Calculated properties

Calculations on the second transition state in the aqueous cleavage of the Si-O bond of Si(OH)3-OAs(OH)2 (a cluster model of arsenic-doped oxide) by water (helped by H3PO4) (3 further explicit waters, etchant at 1 mol/L, associative path; at this point: H transfer) with ωB97M-V/SMD//B3LYP-D4 yield a Wiberg bond index of the Si–O bond to the leaving group of 0.52, an IAO partial charge of the central Si of 1.87 e and a net atomic charge of the leaving O from IAO population analysis of -0.85 e.